Simulation summary

We ran r2SCAN on BaCdSbH in #156 and found that its formation energy with respect to competing phases is -81 meV per atom.
When Ba3As in #194 is calculated with a learned potential, on a structure that the potential relaxed and DFT didn't, the equilibrium volume V0 from ML force field relaxation only (no DFT relaxation) is 54.74 Å³ per atom, the formation energy from a machine-learning potential on its own relaxed structure without DFT relaxation is -0.585 eV per atom and the MLIP energy above competing phases (MLIP-relaxed structure, no DFT relaxation) is 225 meV per atom.
When PbHg2S3 in C2 is calculated with HSE06+D3, the calculated electronic band gap is 2.0 eV.
We ran HSE06 on SnClF in Aem2 and found that its calculated Eg^dir is 4.55 eV.